Simulation summary

Within r2SCAN+rVV10, a slab model of the orthorhombic Pca21 HfO2 (010) surface (free-standing, 8 cation layers) (polar axis along c, 2 H2O adsorbed on each surface per 26 Å² cell) (remark: not checked against measurements) is found to have a mean cation Bader charge in cation layer 1 (counted from the surface, mean of both faces) of 2.66 e, a mean cation Bader charge in cation layer 2 (counted from the surface, mean of both faces) of 2.66 e, a mean cation Bader charge in cation layer 3 (counted from the surface, mean of both faces) of 2.66 e and a mean cation Bader charge in cation layer 4 (counted from the surface, mean of both faces) of 2.66 e.
Within r2SCAN+rVV10, a free-standing (101) film of 8 cation layers cut from polar orthorhombic (Pca21) ZrO2 (polar axis c, with 2 H2O taken up on each face per 37 Å² cell) (remark: not checked against measurements; it may have no barrier to the lower form; only metastable) is found to have a mean cation Bader charge in cation layer 1 (counted from the polarization's positive face) of 2.67 e, a mean cation Bader charge in cation layer 2 (counted from the polarization's positive face) of 2.67 e, a mean cation Bader charge in cation layer 3 (counted from the polarization's positive face) of 2.68 e, a mean cation Bader charge in cation layer 4 (counted from the polarization's positive face) of 2.68 e, a mean cation Bader charge in cation layer 5 (counted from the polarization's positive face) of 2.68 e and a mean cation Bader charge in cation layer 6 (counted from the polarization's positive face) of 2.68 e.
a slab model of the orthorhombic Pca21 Hf0.5Zr0.5O2 (001) surface (free-standing, 6 cation layers) (polar axis c, Hf and Zr in alternate planes, at -1.5% biaxial strain, with 1 × (OH⁻ added on the positive face and H⁺ added on the negative face) per 26 Å² cell) was studied in r2SCAN+rVV10 (remark: not checked against measurements), where its mean cation Bader charge in cation layer 1 (counted from the polarization's positive face) equals 2.63 e, its mean cation Bader charge in cation layer 2 (counted from the polarization's positive face) equals 2.67 e, its mean cation Bader charge in cation layer 3 (counted from the polarization's positive face) equals 2.67 e, its mean cation Bader charge in cation layer 4 (counted from the polarization's positive face) equals 2.67 e, its mean cation Bader charge in cation layer 5 (counted from the polarization's positive face) equals 2.67 e and its mean cation Bader charge in cation layer 6 (counted from the polarization's positive face) equals 2.62 e.